Computed values

[DFT (PBE)] tetragonal PbTiO3 (P4mm): wavenumber of the lowest-lying optical phonon at the Brillouin zone centre (negative if imaginary) = 94.91 cm⁻¹, mean high-frequency relative permittivity = 6.149, polarization-averaged long-wavelength refractive index = 2.480, birefringence Δn (ne − no) = -0.065; vs experimental value: electronic permittivity 7 (300 K), refractive index 2.75 (tetragonal, at 589 nm)
[DFT (PBEsol)] cubic PtVSi (No. 216): volume = 15.9 Å3/atom
[DFT (PBE)] tetragonal Sn2ZrBa3O9 (No. 123): unit cell dimension a = 4.204 Å, c-axis lattice parameter = 12.54 Å, ρ = 6.630 g/cm³, average distance from each atom to its closest neighbor = 2.263 Å, shortest Ba–neighbor distance in the first coordination shell = 2.943 Å, distance from Ba to its farthest first-shell neighbor = 2.985 Å
[rigid-ion Morse (force field)] rhombohedral ZnMg3O4 (No. 166), +1% strain applied along the [0001] axis: energy difference ΔE with respect to the unstrained lattice = 0.834 meV per atom, uniaxial stress σ (positive in tension) = 2.791 GPa
[r2SCAN meta-GGA] tetragonal Cu3Ru3Sc2C2 (No. 99) (remark: doubtful: it includes the strain energy of another functional's geometry): energy relative to the P-4m2 ordering = -12.05 meV per atom
[DFT (PBEsol)] hexagonal silicon(IV) oxide (No. 181): unit cell dimension a = 5.107 Å, c-axis lattice parameter = 5.588 Å, ρ = 2.372 g/cm³, average distance from each atom to its closest neighbor = 1.625 Å; vs experimental value: a = 5.01, c = 5.47 Å (β-quartz), density 2.533 g/cm³ (β-quartz)
[r²SCAN+rVV10] rhombohedral BiPt2Y2Sb (No. 160): volume = 24.2 Å3/atom
[DFT (PBE)] CsNaPb2Cl6 (P4/mmm) (remark: doubtful; without LO-TO splitting): highest optical phonon frequency at Γ = 317 cm⁻¹
[r2SCAN meta-GGA] orthorhombic Ti2NbHfO8 (No. 47): distance from O to its farthest first-shell neighbor = 2.074 Å
[LAK] orthorhombic GaInAsSb (No. 25), ε_biax = -3% in the (001) plane: calculated electronic band gap = 0.00 eV
[revPBE+D3(BJ)] Au2ZnO4 (I41/amd): formation energy from the elements = -0.19 eV/atom
[DFT (PBE)] cubic Ga6InAlSb8 (No. 216): volume = 30.8 Å3/atom
[DFT-LDA] tetragonal AlInZnS4 (No. 82): volume = 20.9 Å3/atom
[EAM (force field)] rhombohedral AlCo8Zr3 (No. 160), -1.2% strain applied along the [0001] axis: volume = 13.6 Å3/atom
[MACE-MPA-0 (machine-learned potential)] ScLuTa2O8 (P2) (remark: without LO-TO splitting): highest optical phonon frequency at Γ = 796 cm⁻¹
[MACE-MPA-0 (machine-learned potential)] rhombohedral NbTaAg2O6 (No. 146): volume = 12.7 Å3/atom
[DFT (PBEsol)] orthorhombic Sn8AuNi (No. 21), ε_biax = -1.2% in the (100) plane: volume = 23.1 Å3/atom
[DFT (PBEsol)] monoclinic PbGe3Se4 (No. 8): shortest Se–neighbor distance in the first coordination shell = 2.633 Å, distance from Se to its farthest first-shell neighbor = 3.139 Å
[PET-OMat-S (machine-learned potential)] rhombohedral AlGaPSb (No. 160), ε_biax = -3% in the (10-10) plane: volume = 24.1 Å3/atom
[rSCAN] ReWS2Se2, freestanding sheet (remark: doubtful: it includes the strain energy of another functional's geometry): formation energy from the elements = -0.50 eV/atom
[DFT (PBEsol)] WC-type niobium(III) nitride (No. 187), ε_biax = -1.2% in the (10-10) plane: near-Fermi-level density of states (DOS, window half-width ≈ 0.2 eV) = 0.122 states/eV per atom, energy difference ΔE with respect to the unstrained lattice = 7.531 meV per atom, mean in-plane stress (negative in compression) = -9.278 GPa
[PBE+D3(BJ)] BiSb3Se2Te4, freestanding sheet, in-plane strain: +0.5%, biaxial: E_vac − E_VBM = 5.08 eV
[DFT-LDA] hexagonal ZnNaCO3F (No. 187), under 6 GPa pressure: average electron effective mass = 0.44 m₀
[DFT (PBE)] CoNiZnSn (P4mm), -2.4% biaxial strain in the (001) plane: strain component in the direction normal to (001) = 3.150 %
[DFT (PBEsol)] monoclinic NbTaO5 (No. 6) (remark: doubtful): harmonic average of the effective mass of holes over crystal directions = 2.169 m₀
[DFT (PBE)] WS3 (P6/mmm): ρ = 4.151 g/cm³, average distance from each atom to its closest neighbor = 2.346 Å, unit cell dimension a = 9.106 Å, c-axis lattice parameter = 4.680 Å, avg. NN distance at the S site (2 neighbors) = 2.348 Å
[SevenNet-0 (machine-learned potential)] SrPbHf2O6 (P4/mmm): formation energy from the elements = -2.99 eV/atom
[DFT (PBEsol)] cubic Al4Sb3P (No. 215), ε_biax = -1% in the (001) plane: wavenumber of the lowest-lying optical phonon at the Brillouin zone centre (negative if imaginary) = 63.44 cm⁻¹
[DFT-LDA] Cu2WS4 (P-42m): mean high-frequency relative permittivity = 6.510
[DFT (PBE)] trigonal Nb2BiAsS4 (No. 164): ρ = 5.975 g/cm³, average distance from each atom to its closest neighbor = 2.538 Å, unit cell dimension a = 3.354 Å, c-axis lattice parameter = 17.06 Å, avg. NN distance at the Bi site (2 neighbors) = 2.864 Å
[SCAN] monoclinic ScYSi2O7 (No. 15), 33% unlike-species pairs, C2 ordering (remark: doubtful: it includes the strain energy of another functional's geometry): total energy minus that of the C2 configuration in which 100% of pairs are unlike = 20.37 meV per atom
[GLLB-SC] rhombohedral Li2GeTeO6 (No. 146), -1.5% (11-20) biaxial strain, out-of-plane dimension fixed: average electron effective mass = 0.56 m₀